diffusion of Bi along the Rh(111)–α-Al2O3(0001) coincidence boundary, Al2O3 being Al-terminated, 3:1 coincidence cell, rotation angle 30°, Al2O3 strained by -2.2% and -2.2%; r²SCAN (remark: this method missed its lab check; an idealized interface; the cell's two interfaces act on each other across the thin layer); Bi–V pair migration energy along [-101] (Rh sites) 2.04 eV; Bi–V pair migration energy along [1-21] (Rh sites) 2.04 eV